Computed values

compound, symmetry, method, energy to give off H2 by the RPA [eV per molecule]
Li3AlH6, R-3, the RPA on a reaction (on r2SCAN's orbitals), 0.41